compound & symmetry & system & functional & remark & result \\
\hline
Zr2TiN & Immm & neutral H interstitial, 36-atom cell & HSE06 hybrid DFT & - & average DOS within approximately ±0.4 eV of the Fermi level 0.450 states/eV per atom \\
Ir$_{2}$VW & P4/mmm, no. 123 & - & r2SCAN+D3(BJ)+SOC & - & average DOS within approximately ±0.4 eV of the Fermi level 0.749 states/eV per atom \\
C$_{5}$Ta$_{3}$V$_{2}$ & C2/m, no. 12 & C-site B (next to 3 Ta and 3 V), 1 of 15 replaced & DFT (PBEsol) & - & average DOS within approximately ±0.4 eV of the Fermi level 0.391 states/eV per atom \\
(110) CGeSi surface & I4$_{1}$md, no. 109 & 3.6 Å thick film & r2SCAN meta-GGA & - & average DOS within approximately ±0.4 eV of the Fermi level 0.390 states/eV per atom \\
B$_{3}$CoW$_{3}$ & Cmcm, no. 63 & neutral native B interstitial, 42-atom supercell & r2SCAN meta-GGA & - & average DOS within approximately ±0.4 eV of the Fermi level 0.368 states/eV per atom \\
AuSr$_{2}$ & I4/mcm, no. 140 & Au-site Cu, 1 of 8 replaced & HSE06 hybrid DFT & - & average DOS within approximately ±0.4 eV of the Fermi level 0.637 states/eV per atom \\
Ag$_{2}$Cu & P3m1, no. 156 & - & HISS & - & average DOS within approximately ±0.4 eV of the Fermi level 0.216 states/eV per atom \\
CaGaLaSi & Amm2, no. 38 & Si-site Sn, 1 of 7 replaced & r2SCAN+rVV10 & - & average DOS within approximately ±0.4 eV of the Fermi level 0.461 states/eV per atom \\
Ca$_{4}$Cu & P$\bar{1}$, no. 2 & neutral B at an interstitial site, 30-atom supercell & DFT (PBEsol) & - & average DOS within approximately ±0.4 eV of the Fermi level 1.007 states/eV per atom \\
Nb$_{2}$VW$_{9}$ & Immm, no. 71 & - & r2SCAN+SOC & doubtful: the average over energy may be far from the value at the Fermi level itself, and can even change the other way & average DOS within approximately ±0.4 eV of the Fermi level 0.406 states/eV per atom \\
IrTa & Pmma, no. 51 & Ir-site Mn (site 1 of 2), 1 of 12 replaced & optB86b-vdW & - & average DOS within approximately ±0.4 eV of the Fermi level 0.831 states/eV per atom \\
CaCu2O3 & Pmmn & Bi substituting for Cu, 1 in 16 & r2SCAN meta-GGA & - & average DOS within approximately ±0.4 eV of the Fermi level 0.296 states/eV per atom \\
Ge$_{3}$HfPRh$_{6}$ & P$\bar{6}$m2, no. 187 & - & optB88-vdW & - & average DOS within approximately ±0.4 eV of the Fermi level 0.471 states/eV per atom \\
Rh$_{3}$Ru$_{11}$ & P3m1, no. 156 & Ru-site Au (site 5 of 11), x_Au = 9.09% & HSE03 & - & average DOS within approximately ±0.4 eV of the Fermi level 0.776 states/eV per atom \\
CuLi$_{5}$Zn & C2, no. 5 & - & r2SCAN+D3(BJ) & - & average DOS within approximately ±0.4 eV of the Fermi level 0.341 states/eV per atom \\
InNi$_{8}$Sn$_{2}$ & Immm, no. 71 & - & r2SCAN meta-GGA & - & average DOS within approximately ±0.4 eV of the Fermi level 0.883 states/eV per atom \\
Mg2Ge & P31m & neutral Ge vacancy (site 2 of 2), 27-atom cell & WC & - & average DOS within approximately ±0.4 eV of the Fermi level 0.276 states/eV per atom \\
Ge$_{3}$Pt$_{4}$SiY$_{2}$ & P$\bar{4}$m2, no. 115 & - & HSE06 hybrid DFT & - & average DOS within approximately ±0.4 eV of the Fermi level 0.383 states/eV per atom \\
Pt2Al & Fm-3m & Ir substituting for Pt, 1 in 16 & SCAN+rVV10 & - & average DOS within approximately ±0.4 eV of the Fermi level 0.336 states/eV per atom \\
Hf2SnSb3 & P-4m2 & - & BLYP & - & average DOS within approximately ±0.4 eV of the Fermi level 0.358 states/eV per atom \\
Ba$_{4}$Ni & Fdd2, no. 43 & neutral O at an interstitial site, 30-atom supercell & optPBE-vdW & - & average DOS within approximately ±0.4 eV of the Fermi level 0.991 states/eV per atom \\
NbWIr6 & P-6m2 & neutral H interstitial, 24-atom cell & r2SCAN meta-GGA & - & average DOS within approximately ±0.4 eV of the Fermi level 0.447 states/eV per atom \\
ScZrS & P4/nmm & - & HSE06 hybrid DFT & - & average DOS within approximately ±0.4 eV of the Fermi level 0.551 states/eV per atom \\
SrCu12 & C2/m & neutral Cu interstitial, 26-atom cell & DFT (PBEsol) & - & average DOS within approximately ±0.4 eV of the Fermi level 0.326 states/eV per atom \\
AuMg$_{2}$Sn & P4/mmm, no. 123 & Au-site Ag, 1 of 8 replaced & DFT (PBEsol) & - & average DOS within approximately ±0.4 eV of the Fermi level 0.341 states/eV per atom \\
CaCu$_{4}$P$_{2}$ & R$\bar{3}$m, no. 166 & Cu-site Pb (6-fold site), 1 of 16 replaced & BEEF-vdW & - & average DOS within approximately ±0.4 eV of the Fermi level 0.180 states/eV per atom \\
Au$_{2}$BiIn & Pm, no. 6 & neutral native Au interstitial, 24-atom supercell & BEEF-vdW & - & average DOS within approximately ±0.4 eV of the Fermi level 0.375 states/eV per atom \\
B2 CuPd & Pm$\bar{3}$m, no. 221 & - & DFT (PBEsol) & - & average DOS within approximately ±0.4 eV of the Fermi level 1.157 states/eV per atom \\
ZrNbRu2 & P4/mmm & - & DFT (PBEsol) & - & average DOS within approximately ±0.4 eV of the Fermi level 0.966 states/eV per atom \\
Cu$_{9}$Pd$_{2}$Pt & P4/mmm, no. 123 & - & HSE12 & - & average DOS within approximately ±0.4 eV of the Fermi level 0.221 states/eV per atom \\
CdI2-type HfTe$_{2}$ & - & Hf-site Fe, 1 of 9 replaced & mBEEF & - & average DOS within approximately ±0.4 eV of the Fermi level 0.295 states/eV per atom; spin polarization near the Fermi level 5.15 %; total magnetization of the cell 4.674 Bohr magnetons; maximum local spin moment 3.560 Bohr magnetons \\
Ir$_{4}$Ni & R$\bar{3}$m, no. 166 & - & r2SCAN+rVV10 & - & average DOS within approximately ±0.4 eV of the Fermi level 1.063 states/eV per atom \\